Simulation summary

| Compound | Space group | System | Method | Remark | Surface energy γ [J/m2] |
|---|---|---|---|---|---|
| LaMgSb2 (111) surface | Pbcm, orthorhombic | - | r2SCAN+rVV10 | perhaps lowered by a distortion | 0.7 |
| TiW (011) surface | Cmmm, orthorhombic | - | r²SCAN | - | 2.7 |
| MgZnCl4 | P2/m | (001) surface | r²SCAN | - | 0.0 |
| Cu7Ge7Li22Te4 (0001) surface | R3m, rhombohedral | - | r2SCAN+rVV10 | - | 0.4 |
| Pt3Ta (201) surface | Pmmn, orthorhombic | - | r²SCAN | - | 2.2 |
| MoTa (113) surface | P4/nmm, tetragonal | - | r²SCAN | - | 3.2 |
| Ga2Ge7Ni2V2 (010) surface | Imm2, orthorhombic | spin-restricted | r²SCAN | - | 1.2 |
| HfMoV (001) surface | Imma, orthorhombic | - | r²SCAN | - | 2.6 |
| ErRu2Zr (211) surface | Fm-3m, cubic | - | r2SCAN+U | - | 2.2 |
| B2 rhodium aluminide (221) surface | - | - | PBEsol | - | 2.4 |
| CuH4Pd3 (120) surface | Pbam, orthorhombic | - | r²SCAN | - | 0.7 |
| Ag5Mg5Sb (01-14) surface | P3m1, trigonal | - | r2SCAN+rVV10 | - | 0.9 |
| CrH2O4V (100) surface | C2/m, monoclinic | - | r2SCAN+rVV10 | - | 0.7 |
| NaSbSe2 (10-17) surface | R-3m, rhombohedral | - | r²SCAN | - | 0.3 |
| Sb2Te (10-12) surface | P-3m1, trigonal | - | r2SCAN+rVV10 | - | 0.4 |
| KTlTe | Pnma | (011) surface | r2SCAN+rVV10 | - | 0.3 |